Simulation summary

Al4Zr2C5 [R-3m], Ru substituting for Zr, 1 in 8 | hybrid DFT (HSE06) | density of electronic states g(E) within roughly 0.4 eV on either side of the Fermi level: 0.182 states/eV per atom
tetragonal TiAu8 [No. 139], Pt substitutional on Au (PtAu) (next to 11 Au and 1 Ti), 1 in 24 | hybrid DFT (HSE06) | density of electronic states g(E) within roughly 0.4 eV on either side of the Fermi level: 0.488 states/eV per atom
L12 Ni3Fe, In substitutional on Ni (InNi), 16.7% In | HSE12s (remark: doubtful: the run may have ended in a false, metastable or unconverged electronic or spin state) | density of electronic states g(E) within roughly 0.4 eV on either side of the Fermi level: 0.242 states/eV per atom | spin polarisation near the Fermi level: -19.63 % | net spin magnetization integrated over the cell: 11.49 Bohr magnetons | highest spin moment of any atom: 3.560 Bohr magnetons
orthorhombic IrNi3Si2 [No. 26], Cu substitutional on Ni (CuNi) (next to 8 Ni and 5 Si), 1 in 12 | r2SCAN+rVV10 | density of electronic states g(E) within roughly 0.4 eV on either side of the Fermi level: 0.263 states/eV per atom